crystal, space group, functional, B0 [GPa]
Hf8CN4, R-3m, r2SCAN meta-GGA, 205
CaZnBi2, P4/nmm, r2SCAN meta-GGA, 39